## Rh5As2 (space group P63/mmc, No. 194)
r2SCAN+rVV10 results
mass per unit volume: 10.44 g cm⁻³
energy relative to competing phases: 266 meV/atom
atomization energy per atom: 5.21 eV atom⁻¹
total density of states (TDOS) at EF: 0.63 per eV per atom